Calculated properties

r2SCAN gives magnesium mercury selenide (MgHgSe₂) (R3m) a formation enthalpy of -0.84 eV/atom.
SevenNet-0 (machine-learned potential) gives Ba₂SnO₂Te₂ (P2₁/m) a formation enthalpy of -1.74 eV/atom.
MACE-MPA-0 (machine-learned potential) predicts that intermetallic Ru₂CuAl (P2/m) has a formation enthalpy of -0.07 eV/atom.
SevenNet-0 (machine-learned potential) predicts that magnesium mercury telluride (MgHgTe₂) (Amm2) has a formation enthalpy of -0.53 eV/atom.
PBEsol predicts that Ti2Rh2Co2ZnAl (P-4m2) has a formation enthalpy of -0.68 eV/atom.
r2SCAN predicts that nickel telluride (Ni₃Te₄) (C2/m) has a formation enthalpy of -0.20 eV/atom.
r2SCAN predicts that chalcopyrite CuGaS2 (I-42d) has a formation enthalpy of -0.73 eV/atom.
HSE06 gives titanium platinum nickel silicide (Ti₃Pt₂NiSi₃) (Cm) a formation enthalpy of -1.00 eV/atom.
PBEsol gives cesium barium oxide (Cs₂BaO₂) (P1̄) a formation enthalpy of -1.61 eV/atom.
HSE06 predicts that intermetallic TiRhCu₂Ni₂ (Imm2) has a formation enthalpy of -0.15 eV/atom.
PBEsol gives Pt2AgCu2 (I4mm) a formation enthalpy of -0.01 eV/atom.
r2SCAN predicts that intermetallic CoNiSn₂ (P2₁/m) has a formation enthalpy of 0.17 eV/atom.
r2SCAN+rVV10 gives lanthanum palladium oxide (La₂Pd₂O₇) (Fd3̄m) a formation enthalpy of -2.07 eV/atom.
r2SCAN predicts that intermetallic LaPdAl (C2/m) has a formation enthalpy of -0.80 eV/atom.
r2SCAN gives intermetallic TiTa₄Re₅ (P4/mmm) a formation enthalpy of -0.50 eV/atom.
N12 gives intermetallic Y₂Pt₃PdGa₂ (P3m1) a formation enthalpy of -0.99 eV/atom.